PET-OMat-S (machine-learned potential) gives Ta2V2GeSi7 in Imm2 a G_Hill of 103.9 GPa, a Hill Young's modulus E_H of 258.0 GPa, a Poisson's ratio from the Hill-averaged bulk and shear moduli of 0.242, a polycrystalline P-wave velocity of 6.527 km s⁻¹, a transverse wave speed c_T in a polycrystalline solid of 3.810 km s⁻¹ and an elastic-constant Debye temperature T_D of 519.9 K.

PBEsol predicts that β-Sn3N4 in P63/m has a mean nearest-neighbour distance of 2.026 Å, a unit-cell edge length a of 8.814 Å, a lattice constant c of 3.429 Å and a mean distance d_avg of the 4 nearest atoms from the Sn site of 2.036 Å.